Computed values

Task: estimate the PBE+D3(BJ) result for rhombohedral Ga₅P₂As₃ (R3m, #160) (remark: doubtful: it includes the strain energy of another functional's geometry).
Answer: heat of formation -0.34 eV atom⁻¹

Q: What does LDA give for InGa2Al3N6 (Cm) (remark: doubtful: it includes the strain energy of another functional's geometry)?
A: The heat of formation is -1.06 eV atom⁻¹.

Task: estimate the PET-MAD-S 1.6 (machine-learned potential) result for ScAgGe (P-62m).
Answer: heat of formation -0.61 eV atom⁻¹

Task: estimate the SevenNet-0 (machine-learned potential) result for monoclinic Ti₂NbN₃ (C2/m, #12).
Answer: heat of formation -1.51 eV atom⁻¹

Q: What does r2SCAN give for orthorhombic Nb₃BC (Pmc2₁, #26)?
A: The heat of formation is -0.51 eV atom⁻¹.

Task: estimate the LDA result for triclinic Sn₂SiGeO₈ (P1, #1).
Answer: heat of formation -1.90 eV atom⁻¹

Task: estimate the PBE result for trigonal Al₆AsNSb₄ (P3m1, #156).
Answer: heat of formation -0.09 eV atom⁻¹

Task: estimate the rev-vdW-DF2 result for a nanosheet of rhombohedral GeSb₂SeTe₃ (R3m, #160) (1L).
Answer: heat of formation -0.07 eV atom⁻¹

Task: estimate the PET-OMat-S+D3(BJ) (machine-learned potential) result for trigonal In₂PSb (P3m1, #156).
Answer: heat of formation -0.05 eV atom⁻¹

Task: estimate the LDA result for TaNbW2S4Se4 (P-6m2) (remark: doubtful: it includes the strain energy of another functional's geometry).
Answer: heat of formation -0.93 eV atom⁻¹

Q: What does PBEsol+D3 give for rhombohedral MgZn₅O₆ (R3, #146) (remark: doubtful: it includes the strain energy of another functional's geometry)?
A: The heat of formation is -1.68 eV atom⁻¹.

Task: estimate the LDA result for orthorhombic SnSiO₄ (Pmn2₁, #31).
Answer: heat of formation -2.33 eV atom⁻¹

Task: estimate the PBE result for orthorhombic CdHg₃STe₃ (Pmm2, #25).
Answer: heat of formation -0.21 eV atom⁻¹

Task: estimate the RPBE result for trigonal Cd₃Hg₃S₃Te₂Se (P31m, #157).
Answer: heat of formation -0.41 eV atom⁻¹

Q: What does PBEsol give for tetragonal Y₄P₂SeS₂ (P-42m, #111) (remark: doubtful: it includes the strain energy of another functional's geometry)?
A: The heat of formation is -1.29 eV atom⁻¹.

Task: estimate the SevenNet-l3i5 (machine-learned potential) result for orthorhombic Ba₂Si₃Ge (Imm2, #44).
Answer: heat of formation -0.40 eV atom⁻¹

Task: estimate the PBE result for rhombohedral Nb₂CO (R-3m, #166).
Answer: heat of formation -1.20 eV atom⁻¹

Task: estimate the MACE-MPA-0 (machine-learned potential) result for monoclinic Ga₂AlN₃ (Cm, #8).
Answer: heat of formation -0.84 eV atom⁻¹

Task: estimate the PBE result for rhombohedral CdZn₄S₅ (R3m, #160) (remark: doubtful: it includes the strain energy of another functional's geometry).
Answer: heat of formation -0.70 eV atom⁻¹

Q: What does LDA give for monoclinic Ga₄N₃Cl₃ (Cm, #8) (remark: doubtful: it includes the strain energy of another functional's geometry)?
A: The heat of formation is -0.76 eV atom⁻¹.

Task: estimate the PBE result for rhombohedral GaLaO₃.
Answer: heat of formation -2.68 eV atom⁻¹

Q: What does PBE give for Ta3AlCN3 (Pmm2)?
A: The heat of formation is -0.77 eV atom⁻¹.

Q: What does PBEsol give for monoclinic HfZrTiNi₃Sn₃ (Cm, #8)?
A: The heat of formation is -0.64 eV atom⁻¹.

Q: What does LDA give for Ti2Te2P (R-3m) (remark: doubtful: it includes the strain energy of another functional's geometry)?
A: The heat of formation is -0.98 eV atom⁻¹.